We ran DFT-r2SCAN on the V_Si–F complex in vanadium disilicide (VSi₂) (P6₂22, #180) (remark: not checked against measurements) and found that its common logarithm of the vacancy content per matrix atom that puts half of the F in F–vacancy complexes at 100 °C is -42.6, its common logarithm of the vacancy content per matrix atom that puts half of the F in F–vacancy complexes at 400 °C is -23.9 and its common logarithm of the vacancy content per matrix atom that puts half of the F in F–vacancy complexes at 800 °C is -15.2.